DFT results

r2SCAN+rVV10 run on T-phase (P42/nmc) Hf₀.₅Zr₀.₅O₂ (101) film with 5 layers of metal ions and vacuum on both sides, indexed on a 3.6 × 3.6 × 5.2 Å cell, Hf and Zr in alternate planes, in-plane lattice relaxed, with areas as cut, bare (remark: not checked against measurements) finished: effective coordination number in cation layer 1, counted from the surface with the higher vacuum level = 6.6, effective coordination number in cation layer 2, counted from the surface with the higher vacuum level = 7.1, effective coordination number in cation layer 3, counted from the surface with the higher vacuum level = 6.9, effective coordination number in cation layer 4, counted from the surface with the higher vacuum level = 7.2, effective coordination number in cation layer 5, counted from the surface with the higher vacuum level = 6.6
r2SCAN+rVV10 run on free-standing (110) slab of polar orthorhombic (Pca21) HfO₂ with 8 cation layers, top and bottom surfaces each losing 2 O per 36 Å² cell and gaining 2 F per O lost, polar direction c (remark: not checked against measurements) finished: effective coordination number (ECoN) of cation layer 1, counted from the surface (average of the two surfaces) = 5.6, effective coordination number (ECoN) of cation layer 2, counted from the surface (average of the two surfaces) = 6.6, effective coordination number (ECoN) of cation layer 3, counted from the surface (average of the two surfaces) = 6.6, effective coordination number (ECoN) of cation layer 4, counted from the surface (average of the two surfaces) = 6.7